Calculated properties

Crystal & Symmetry & Case & Functional & Result \\
\hline
La2Ga2AlAs5 & I-4m2 & - & DFT (LDA) & electronic density of states near the Fermi level (within about 0.2 eV) 0.151 states/eV per atom \\
orthorhombic Cd$_2$SeTe & Pmmn & - & vdW-DF3-opt1 & electronic density of states near the Fermi level (within about 0.2 eV) 0.363 states/eV per atom \\
cubic ScIr$_3$ & Pm$\bar{3}$m & constrained to the VIr$_3$ lattice & DFT (LDA) & electronic density of states near the Fermi level (within about 0.2 eV) 0.902 states/eV per atom; average v$_F$ 4.581 10⁵ m/s \\
tetragonal Ti$_4$RhPd & P4/mmm & -3% biaxial strain parallel to (001), zero out-of-plane strain & DFT-r2SCAN & electronic density of states near the Fermi level (within about 0.2 eV) 0.557 states/eV per atom; E$_{strain}$ 34.14 meV/atom; mean in-plane normal stress in the tension-positive convention -12.58 GPa \\
rhombohedral BaAuCuZn & R3m & - & r2SCAN+SOC & electronic density of states near the Fermi level (within about 0.2 eV) 0.496 states/eV per atom; average v$_F$ 5.830 10⁵ m/s \\
L12 NbIr$_3$ & - & +2% uniaxial deformation along [111] & SCAN & electronic density of states near the Fermi level (within about 0.2 eV) 0.340 states/eV per atom; average v$_F$ 6.473 10⁵ m/s; E$_{strain}$ 11.67 meV/atom; axial stress under uniaxial loading (tensile positive) 12.92 GPa \\
BaMgCu2P2 & P-3m1 & +1% biaxial strain in the (11-20) plane & r2SCAN+SOC & electronic density of states near the Fermi level (within about 0.2 eV) 0.088 states/eV per atom \\
gamma-TiAl & P4/mmm & +1.2% shear strain between [001] and [110] & SCAN & electronic density of states near the Fermi level (within about 0.2 eV) 0.778 states/eV per atom; average v$_F$ 4.096 10⁵ m/s; E$_{strain}$ 0.901 meV/atom; tangential stress 1.607 GPa \\
orthorhombic CuPd$_2$Al$_4$ & Cmmm & - & DFT-PBEsol & electronic density of states near the Fermi level (within about 0.2 eV) 0.271 states/eV per atom; Voigt–Reuss–Hill shear modulus 65.42 GPa; Young's modulus (Voigt–Reuss–Hill average) 169.5 GPa; ν$_{VRH}$ 0.295; longitudinal sound velocity v$_l$ (polycrystalline) 6.077 km/s; transverse acoustic velocity v$_T$ in polycrystalline form 3.274 km/s \\
orthorhombic Ni$_6$TaSb & Cmmm & - & N12-SX & electronic density of states near the Fermi level (within about 0.2 eV) 0.323 states/eV per atom \\
tetragonal MgMoRh$_2$ & P4/mmm & - & DFT (LDA) & electronic density of states near the Fermi level (within about 0.2 eV) 0.680 states/eV per atom \\
tetragonal CrNi$_2$Ag & P4/mmm & at p = 10 GPa & DFT-PBEsol & electronic density of states near the Fermi level (within about 0.2 eV) 0.826 states/eV per atom; average v$_F$ 3.525 10⁵ m/s \\
tetragonal Sc$_2$AlGa & P4/mmm & constrained to the Sc$_2$ZnGa lattice & DFT-PBEsol & electronic density of states near the Fermi level (within about 0.2 eV) 0.405 states/eV per atom; average v$_F$ 3.853 10⁵ m/s; free-carrier plasma energy averaged over all directions 3.545 eV; Drude ħω_p (ab-plane component) 3.532 eV; c-axis Drude plasma frequency 3.571 eV; ρ$_{0λ}$ averaged over transport directions 19.88 10⁻¹⁶ Ω m² \\
YNiB2 & Amm2 & +2.25% uniaxial strain along [100], other dimensions held & DFT-HSE06 & electronic density of states near the Fermi level (within about 0.2 eV) 0.333 states/eV per atom; average v$_F$ 4.106 10⁵ m/s; E$_{strain}$ 4.248 meV/atom; axial stress under uniaxial loading (tensile positive) 4.322 GPa \\
tetragonal PdAu$_2$Zn & I$\bar{4}$m2 & constrained to the NiAu$_2$Zn lattice & WC & electronic density of states near the Fermi level (within about 0.2 eV) 0.245 states/eV per atom; average v$_F$ 10.85 10⁵ m/s \\
cubic NbW$_3$ & Fm$\bar{3}$m & - & DFT-PBEsol & electronic density of states near the Fermi level (within about 0.2 eV) 0.406 states/eV per atom; average v$_F$ 8.122 10⁵ m/s; Voigt–Reuss–Hill shear modulus 130.5 GPa; Young's modulus (Voigt–Reuss–Hill average) 340.3 GPa; elastic stiffness c11 493.6 GPa; elastic stiffness c12 187.6 GPa \\